Simulation summary

Rh2InSn2 (Pmmn, No. 59) | DFT (r2SCAN) | colour CIELAB (L*) 77 | colour CIELAB (a*) -1 | colour CIELAB (b*) 2 | colour CIELAB (C*) 2
Mg2Pt3Ge (R-3m, No. 166) | DFT (r2SCAN) | reflectance (450 nm) 58 % | reflectance (550 nm) 63 % | reflectance (633 nm) 61 % | reflectance (650 nm) 62 %
SrPt3Ge (P4/nmm) | DFT (r2SCAN) | elastic constant (C11) 194 GPa | elastic constant (C12) 68.3 GPa | elastic constant (C13) 120 GPa | elastic constant (C33) 225 GPa | elastic constant (C44) 64.1 GPa | elastic constant (C66) 54.7 GPa
Gd2HfO5 (C2/c, No. 15) | DFT (r2SCAN) | hole mass (at 10° from [101]) 2.2 m_e | hole mass (along b) 2.7 m_e | hole mass (at 17° from [10−1]) 3.1 m_e
Ca3AlSi3 (C2/m, No. 12) | DFT (r2SCAN) | interband ε2 (0.5 eV) 31 | interband ε2 (0.75 eV) 30 | interband ε2 (1 eV) 20 | interband ε2 (1.25 eV) 14 | interband ε2 (1.5 eV) 12 | interband ε2 (2 eV) 14
BiP3O9 (P2_1/c, No. 14) | DFT (r2SCAN) | elastic constant (C11) 129 GPa | elastic constant (C12) 24.2 GPa | elastic constant (C13) 34.3 GPa | elastic constant (C22) 130 GPa | elastic constant (C23) 29.4 GPa | elastic constant (C33) 130 GPa
CaGaSn2 (P4/mmm, No. 123) | DFT (r2SCAN) | plasma frequency 6.56 eV | rms Fermi velocity 9.83 ×10⁵ m/s | resistivity times mean free path 12.2 ×10⁻¹⁶ Ω m² | lowest plasma frequency 6.09 eV | highest plasma frequency 6.78 eV | resistivity times mean free path along best axis 11.7 ×10⁻¹⁶ Ω m²
Li2BeI4 (I-42m, No. 121) | r²SCAN+rVV10 | mean Bader basin volume (Li) 4.1 Å³ | mean Bader basin volume (Be) 2.7 Å³ | mean Bader basin volume (I) 54.7 Å³
Cu6Zn3Ga (P2_1/m, No. 11) | DFT (r2SCAN) | resistivity times mean free path along worst axis 8.90 ×10⁻¹⁶ Ω m²
TiRhIrPt (Pmmm, No. 47) | DFT (r2SCAN) | elastic constant (C11) 442 GPa | elastic constant (C12) 208 GPa | elastic constant (C13) 200 GPa | elastic constant (C22) 446 GPa | elastic constant (C23) 183 GPa | elastic constant (C33) 461 GPa
LiSrPO4 (P6_1, No. 169) | DFT (r2SCAN) | elastic constant (C11) 122 GPa | elastic constant (C12) 50.9 GPa | elastic constant (C13) 47.7 GPa | elastic constant (C33) 137 GPa | elastic constant (C44) 51.8 GPa
Gd(OH)2Cl (P2_1/m, No. 11) | DFT (r2SCAN) | quadrupole coupling size (Cl) 6.87 MHz | highest NQR line (Cl) 3.77 MHz
RbCaUBr6 (P-31c, No. 163) | r²SCAN+U | mean Bader basin volume (Rb) 30.8 Å³ | mean Bader basin volume (Ca) 13.9 Å³ | mean Bader basin volume (U) 23.0 Å³ | mean Bader basin volume (Br) 45.1 Å³
Cs2HgPu3O12 (P-1, No. 2) | r²SCAN+U | mean Bader charge (Cs) 0.92 e | mean Bader charge (Hg) 1.11 e | mean Bader charge (Pu) 2.77 e | mean Bader charge (O) -0.94 e
Ca2AlVO6 (C2/m, No. 12) | DFT (r2SCAN) | hole mass (along b) 1.1 m_e | hole mass (along c) 1.2 m_e | hole mass (normal to the bc plane) 29 m_e
LiBNH5 (Pbca, No. 61) | r²SCAN with spin–orbit coupling | valence spin splitting 0.00 meV | valence spin splitting coefficient α 0.00 eV Å | conduction spin splitting 0.00 meV | conduction spin splitting coefficient α 0.00 eV Å